DFT results

* a single Ru adatom on Pt(100): r2SCAN+rVV10 distance to the closest Pt atom at the transition state for the easiest surface hop 2.38 angstrom, vertical distance above the clean surface's outermost atom at the saddle of the minimum-barrier hop 1.83 angstrom, Bader charge at the transition state for the most favourable hop 0.53 e, abs(m_s) of the adatom from Hirshfeld partitioning, saddle point of the lowest-barrier hop 2.90 μ_B